When cyclo[C(C(C)(CH3))CHCHC(C)CHCH] adsorbed on Ru(10-11) is calculated with r2SCAN+rVV10//rev-vdW-DF2 (remark: the same calculation in rev-vdW-DF2 missed its lab check), the formation energy w.r.t. CH₄(g) + H₂(g) is 8.85 eV.
When CH2OH adsorbed on Co(0001) is calculated with rev-vdW-DF2 (remark: this method missed its lab check), the E_f [CH₄(g)/H₂O(g)/H₂(g) reference] is 1.18 eV.
When F on O's site in amorphous In-Ga-Zn oxide (In:Ga:Zn = 1:1:2) (at an O site originally bonded to Zn at 1.93 Å, Zn at 2.01 Å, In at 2.08 Å, Zn at 2.11 Å, Fermi level at the conduction band minimum, against ½F2 and ½O2) is calculated with DFT (r2SCAN) (remark: a learned potential made the glass; not checked against measurements; one site in one model; in a larger cell the conduction band may take its electrons), the E_form, charge state -1 is -0.14 eV.
When CCHCC adsorbed on Si-terminated PtSi(011) (axes b < a < c) is calculated with optB88-vdW//rev-vdW-DF2 (remark: the same calculation in rev-vdW-DF2 missed its lab check), the formation energy w.r.t. CH₄(g) + H₂(g) is 6.98 eV.
We ran r2SCAN+rVV10//rev-vdW-DF2 on SiCl adsorbed on Si-terminated ZrSi2(021) (axes c < a < b) (remark: the same calculation in rev-vdW-DF2 missed its lab check) and found that its E_f [SiH₄(g)/HCl(g)/H₂(g) reference] is -1.76 eV.
When atomic N adsorbed on Sc/Si-terminated ScSi(010) (axes c < a < b) is calculated with r2SCAN+rVV10//rev-vdW-DF2 (remark: the same calculation in rev-vdW-DF2 missed its lab check), the formation energy w.r.t. NH₃(g) + H₂(g) is 0.12 eV.
When C_ad on Ir(211) is calculated with r2SCAN+rVV10//rev-vdW-DF2 (remark: the same calculation in rev-vdW-DF2 missed its lab check), the formation energy w.r.t. CH₄(g) + H₂(g) is 1.29 eV.
When Al(EtCp)Cl adsorbed on Al/Ni-terminated NiAl(110) is calculated with RPBE//rev-vdW-DF2 (remark: the same calculation in rev-vdW-DF2 missed its lab check), the formation energy w.r.t. Al(s) + CH₄(g) + HCl(g) + H₂(g) is 6.50 eV.